Computed values

CuAuAl (space group I4mm) was studied in r²SCAN, where its mean atoms-in-molecules (AIM) basin volume for Cu equals 13.7 Å³, its mean atoms-in-molecules (AIM) basin volume for Au equals 22.7 Å³ and its mean atoms-in-molecules (AIM) basin volume for Al equals 6.7 Å³. Within r²SCAN, URuAsO (space group P4/nmm) is found to have a V/N of 16.3 Å3/atom. CsAgSiAs2 (space group Cmme) was studied in r2SCAN+rVV10, where its V/N equals 28.5 Å3/atom. Within r²SCAN, CoPt2 (space group Immm) is found to have a V/N of 14.1 Å3/atom. Within r²SCAN, Y3BS6 (space group Cmc21) is found to have an elastic constant C44 of 21.6 GPa, an elastic constant C55 of 29.7 GPa and an elastic constant C66 of 29.3 GPa. Within r²SCAN, PtAuZn4 (space group C2/m) is found to have an optical dielectric constant (real part, 633 nm) of -17 and an imaginary relative permittivity (2nk) at 633 nm of 15. Within r²SCAN, EuAlF5 (space group Immm) is found to have an electron effective mass along b of 0.53 m0, an a-axis electron effective mass of 0.56 m0 and a conduction-band effective mass along c of 0.60 m0. Within r²SCAN, La3Rh2 (space group R-3) is found to have a distance between the nearest lanthanum and rhodium atoms of 2.90 angstrom. V6WMo2 (space group Fmmm) was studied in r²SCAN, where its average Bader charge of V equals 0.27 e, its average Bader charge of W equals -0.61 e and its average Bader charge of Mo equals -0.51 e. Within r2SCAN+rVV10, RbK2OI (space group P4/mmm) is found to have a per-atom electron population of the occupied Rb(4p) states of 6.0, a mean energy of the filled rubidium 4p states measured from the valence band edge of -11.59 eV, a per-atom electron population of the occupied K(3p) states of 6.0, a mean energy of the filled potassium 3p states measured from the valence band edge of -14.37 eV, a per-atom electron population of the occupied O(2p) states of 5.4 and a mean energy of the filled oxygen 2p states measured from the valence band edge of -0.62 eV. In2SnBi (space group Pmmn) was studied in r2SCAN+rVV10, where its DOS at the Fermi level equals 0.41 per eV per atom. Within r²SCAN, NaLiMgSe2 (space group P3m1) is found to have a V/N of 22.3 Å3/atom.